Ga4In2As5Sb [P3m1, trigonal], neutral arsenic vacancy (site 1 of 5), supercell size: 36 atoms, reference: pure elements; GGA-PBE (remark: doubtful: it includes the strain energy of another functional's geometry); defect formation enthalpy ΔHf: 2.78 eV
CsRbGeF6 [F-43m], neutral O interstitial, 36-atom cell, from the pure elements; GGA-PBE; defect formation enthalpy ΔHf: 2.27 eV
ordered Mg0.75Zn0.25O [R-3m, rhombohedral], neutral native oxygen interstitial, supercell size: 32 atoms, reference: pure elements; WC (remark: doubtful: it includes the strain energy of another functional's geometry); defect formation enthalpy ΔHf: 2.18 eV
W2Mo2Se7Te [Pm], neutral Te-on-Se antisite (site 6 of 7), 24-atom cell, from the pure elements; PET-OMat-S (machine-learned potential) (remark: doubtful: it includes the strain energy of another functional's geometry); defect formation enthalpy ΔHf: 0.98 eV
cubic Laves phase Pd2Sr, neutral strontium vacancy, 24-atom simulation cell, Pd-rich chemical potentials; PET-MAD-S 1.6 (machine-learned potential); defect formation enthalpy ΔHf: -0.12 eV
fluorite-type CoSi2 [Fm-3m], neutral Si vacancy, 24-atom cell, Si-rich; WC (remark: doubtful: it includes the strain energy of another functional's geometry); defect formation enthalpy ΔHf: 2.82 eV
ordered In0.6Al0.4As0.8Sb0.2 [Cm, monoclinic], neutral arsenic vacancy (site 2 of 4), supercell size: 30 atoms, reference: pure elements; PET-OMat-S+D3(BJ) (machine-learned potential); defect formation enthalpy ΔHf: 1.96 eV
willemite-II Si3N4 [I-43d, cubic], neutral nitrogen vacancy, 28-atom simulation cell, N-rich chemical potentials; PBEsol+D3 (remark: doubtful: it includes the strain energy of another functional's geometry); defect formation enthalpy ΔHf: 5.81 eV
VNbN2 [P-6, hexagonal], neutral niobium vacancy (site 1 of 3), supercell size: 36 atoms, reference: pure elements; r2SCAN+D3(BJ)-ATM; defect formation enthalpy ΔHf: 2.95 eV
Sn4Au [C2/c, monoclinic], neutral oxygen at an interstitial site, 30-atom simulation cell, Au-rich chemical potentials; MACE-MPA-0 (machine-learned potential); defect formation enthalpy ΔHf: -1.95 eV
cuprite (Cu2O), neutral native oxygen interstitial, 24-atom simulation cell, O-rich chemical potentials; MACE-MPA-0+D3(BJ) (machine-learned potential); defect formation enthalpy ΔHf: -0.65 eV
perovskite ScLaO3, neutral scandium vacancy, supercell size: 40 atoms, reference: pure elements; SevenNet-0 (machine-learned potential); defect formation enthalpy ΔHf: 12.86 eV
NiCoFe [I4mm, tetragonal], neutral antisite cobalt on the iron sublattice, supercell size: 27 atoms, reference: pure elements; PET-OMat-S (machine-learned potential); defect formation enthalpy ΔHf: 0.00 eV
Al3Mg [Cmmm, orthorhombic], neutral antisite aluminum on the magnesium sublattice, 32-atom simulation cell, Mg-rich chemical potentials; GGA-PBEsol; defect formation enthalpy ΔHf: -0.05 eV
ordered In0.25Ga0.75As [P-43m, cubic], neutral indium vacancy, supercell size: 32 atoms, reference: pure elements; r²SCAN; defect formation enthalpy ΔHf: 3.62 eV
Zr4TiC5 [C2/m], neutral C vacancy (next to 2 Ti and 4 Zr), 30-atom cell, from the pure elements; PET-OMAD-S (machine-learned potential); defect formation enthalpy ΔHf: 0.80 eV